First-principles data

Sr₄Zr₃O₁₀ (Pbca, No. 61) by G0W0@r²SCAN (with r²SCAN's spin-orbit coupling added) -> computed spin-orbit-corrected G0W0 minimum direct gap 5.99 eV, smallest vertical gap minus band gap by single-shot GW including spin-orbit effects 0.06 eV
tungsten sulfoselenide (P3̄m1, No. 164) by G0W0@r²SCAN (with r²SCAN's spin-orbit coupling added) -> computed spin-orbit-corrected G0W0 minimum direct gap 1.85 eV, smallest vertical gap minus band gap by single-shot GW including spin-orbit effects 0.52 eV
MoTe₆O₆F₃₀ (P1̄, No. 2) by G0W0@r²SCAN (with r²SCAN's spin-orbit coupling added) -> computed spin-orbit-corrected G0W0 minimum direct gap 5.38 eV, smallest vertical gap minus band gap by single-shot GW including spin-orbit effects 0.00 eV
PbAu₂O₄ (I4₁/a, No. 88) by G0W0@r²SCAN (with r²SCAN's spin-orbit coupling added) -> computed spin-orbit-corrected G0W0 minimum direct gap 2.07 eV, smallest vertical gap minus band gap by single-shot GW including spin-orbit effects 0.41 eV
Pb₃SnO₆ (R3, No. 146) by G0W0@r²SCAN (with r²SCAN's spin-orbit coupling added) -> computed spin-orbit-corrected G0W0 minimum direct gap 2.50 eV, smallest vertical gap minus band gap by single-shot GW including spin-orbit effects 0.68 eV
Na₂CdO₂ (I4/mmm, No. 139) by G0W0@r²SCAN (with r²SCAN's spin-orbit coupling added) -> computed spin-orbit-corrected G0W0 minimum direct gap 3.44 eV, smallest vertical gap minus band gap by single-shot GW including spin-orbit effects 0.15 eV
K₄AgBiSe (Imma, No. 74) by G0W0@r²SCAN (with r²SCAN's spin-orbit coupling added) -> computed spin-orbit-corrected G0W0 minimum direct gap 1.75 eV, smallest vertical gap minus band gap by single-shot GW including spin-orbit effects 0.09 eV
Mo2SiSe4S2 (P21/c) by G0W0@r²SCAN (with r²SCAN's spin-orbit coupling added) -> computed spin-orbit-corrected G0W0 minimum direct gap 1.71 eV, smallest vertical gap minus band gap by single-shot GW including spin-orbit effects 0.28 eV